r²SCAN+rVV10//rev-vdW-DF2 gives H2O* dissociation to OH* + H* on CH2CHCH2/Mo(321) with 2.7 CH2CHCH2 species/nm² (periodic surface cell of 1.11 square nanometres) (remark: the same calculation in rev-vdW-DF2 missed its lab check on clean surfaces' barriers) a reverse activation energy relative to the separately adsorbed products of 2.12 eV and a transition-state energy relative to that on the clean surface, both referenced to the gas phase of 0.18 eV.